Computed values

compound  space group  case  method  remark  result
reaction Rh(Me-amd)(CO)* → Rh(Me-amd)* + CO* on Al/Rh-terminated RhAl(110)  -  Me-amd: N,N'-dimethylacetamidinate  RPBE//rev-vdW-DF2  -  activation energy (Ea) relative to the adsorbed reactant state 0.83 eV
dissociation step Al(C5H7O2)* → Al* + C5H7O2* (C5H7O2 = acetylacetonate) on Mo(321)  -  acac: acetylacetonate  optB88-vdW//rev-vdW-DF2  this method puts whole depositions too far uphill  surface reaction energy ΔE, each adsorbate in its own cell -0.03 eV
surface reaction SiI3(ads) → SiI2(ads) + I(ads) on C49-TiSi2(021) with Si termination (lattice parameters a < c < b)  -  -  harmonic transition-state theory on rev-vdW-DF2  this method missed its lab check on barriers; the surface itself rearranges; an adsorbate has partly split; DFT didn't follow the whole path; the saddle is mainly another motion than the bond's breaking  log10 of the rate constant of the forward reaction in s⁻¹ at 200 °C 12.1; log10 of the rate constant of the forward reaction in s⁻¹ at 300 °C 12.1; log10 of the rate constant of the forward reaction in s⁻¹ at 400 °C 12.1
α-quartz O2Si  P3221  interstitial Na (Na_i) diffusion, path: the lowest for long-range travel along one line, charge +1  GGA-PBEsol  not checked against measurements  migration barrier 0.06 eV; migration volume ΔVm = ∂Em/∂P 1.1 Å³; biaxial strain sensitivity of the activation energy for migration, (001) plane, tension positive -4 meV/%; minimum strain derivative of the migration barrier over orientations, uniaxial stress along [100] (tensile strain positive) -29 meV/%; highest change in migration barrier per unit tensile strain over all orientations, uniaxial stress along [100] 12 meV/%
InGaZnO4 (amorphous, quench rate = 3 K/ps)  -  O atom (bonded to 1 In and 2 Ga; 3.61 Å from the defect) at an O vacancy holding one H (charge -1; as H on metal; the missing O was bonded to 3 Ga; nearest metals Ga at 1.9 Å, Ga at 2.4 Å, Ga at 2.5 Å, Ga at 2.7 Å and Zn at 3.4 Å)  HSE06 on r2SCAN geometries  such values missed their lab check; a learned potential made the glass; it may ionize in a larger cell; metals trap two of the electrons, and in HSE06 such forms are almost never as stable as charge +1  ¹⁷O quadrupolar coupling constant C_Q 6.39 MHz
the gas-phase reaction InH2Ph → InH + C6H6  -  -  r2SCAN-D4//PBE0-D3(BJ)  not checked against measurements  ΔH^‡(298 K), single step 205.6 kJ mol⁻¹
amorphous In-Zn oxide (In:Zn = 1:1)  -  Zn atom (bonded to 4 O; 3.02 Å from the defect) at an O vacancy (charge 0; the missing O was bonded to 1 In and 3 Zn; nearest metals Zn at 1.4 Å, Zn at 1.8 Å, Zn at 1.9 Å, In at 2.3 Å and Zn at 3.0 Å)  r²SCAN  such values missed their lab check; a learned potential made the glass  ⁶⁷Zn quadrupole coupling constant (C_Q) 22.8 MHz; quadrupolar asymmetry 0.54
amorphous In-Ga-Zn oxide (In:Ga:Zn = 3:1:2)  -  O atom (bonded to 2 In, 1 Ga and 1 Zn; 3.10 Å from the defect) at an O vacancy (charge +2; the missing O was bonded to 1 In, 1 Ga and 2 Zn; nearest metals Zn at 2.3 Å, In at 2.7 Å, Zn at 2.7 Å, Ga at 2.9 Å and Ga at 3.3 Å)  r²SCAN  such values missed their lab check; a learned potential made the glass  ¹⁷O quadrupolar coupling constant C_Q 3.56 MHz; quadrupolar asymmetry 0.71